Calculated properties

r2SCAN+D3(BJ)-ATM gives neutral antisite germanium on the silicon sublattice (next to 4 Sn) in GeSi4Sn5 (No. 8) (30-atom simulation cell, with respect to the elemental phases) a ΔE_f of -0.2 eV.

DFT (PBEsol) predicts that a neutral selenium-site vacancy (4-fold site) in Rb2Se5 (No. 12) (Se-rich case, periodic cell with 28 atoms) has a ΔE_f of 1.1 eV.

DFT (LDA) gives neutral antisite magnesium on the cadmium sublattice in CdMgO4Zn2 (No. 65) (32-atom simulation cell, with respect to the elemental phases) (remark: doubtful: it includes the strain energy of another functional's geometry) a ΔE_f of -3.6 eV.

PET-MAD-S 1.6 (machine-learned potential) gives a neutral tellurium-site vacancy (site 2 of 3) in Pt5S4Se3Te3 (No. 156) (45-atom simulation cell, with respect to the elemental phases) (remark: doubtful: it includes the strain energy of another functional's geometry) a ΔE_f of 1.6 eV.

PET-MAD-S 1.6 (machine-learned potential) predicts that a neutral In vacancy (site 3 of 3) in In3GaS4Te2 (Cm) (30-atom cell, from the pure elements) has a ΔE_f of 2.7 eV.

DFT (PBEsol) gives neutral antisite aluminum on the ruthenium sublattice in AlMnNiRu (No. 216) (32-atom simulation cell, with respect to the elemental phases) a ΔE_f of 0.5 eV.

hybrid DFT (HSE06) predicts that a neutral C-on-Zn antisite in SrZnC2N4 (P21/m) (32-atom cell, from the pure elements) (remark: doubtful: it includes the strain energy of another functional's geometry) has a ΔE_f of 3.4 eV.

hybrid DFT (HSE06) gives neutral interstitial carbon in B2MoNi (No. 11) (32-atom simulation cell, with respect to the elemental phases) (remark: doubtful: it includes the strain energy of another functional's geometry) a ΔE_f of 3.4 eV.

optPBE-vdW predicts that the neutral cesium self-interstitial in Cl6Cs2CuPd (No. 139) (30-atom simulation cell, with respect to the elemental phases) (remark: doubtful: it includes the strain energy of another functional's geometry) has a ΔE_f of 0.8 eV.

hybrid DFT (HSE06) predicts that a neutral sodium-site vacancy (site 1 of 2) in AgCl6Na2Sb (No. 146) (40-atom simulation cell, with respect to the elemental phases) (remark: doubtful: it includes the strain energy of another functional's geometry) has a ΔE_f of 4.1 eV.

hybrid DFT (HSE06) predicts that a neutral lead-site vacancy (site 2 of 2) in MgPb2SnTe4 (No. 10) (32-atom simulation cell, with respect to the elemental phases) (remark: doubtful: it includes the strain energy of another functional's geometry) has a ΔE_f of 1.4 eV.

PET-OMat-S (machine-learned potential) gives neutral antisite niobium on the tungsten sublattice (next to 4 Nb and 4 W) in NbW3 (No. 225) (W-rich case, periodic cell with 32 atoms) a ΔE_f of 0.2 eV.